Calculated properties

SiO2 (amorphous, surface OH: 4.1 nm⁻²), band of the O-H stretch of weakly hydrogen-bonded OH bonded to Hf and Si (one mode per cell) at the reacting site after the step (O)2HfCl2* + H2O → (O)2HfCl(OH)* + HCl (earlier: HfCl4 binds at O-H and loses Cl as HCl, then the grafted group loses Cl as HCl to another O-H), 1.5 nm² surface cell by r²SCAN+rVV10 (remark: such values missed their lab check in r2SCAN+rVV10; one small patch, and a learned potential made the glass; the product may have lower forms) => ω_harm 3643 cm⁻¹, ω_harm (D in place of H) 2652 cm⁻¹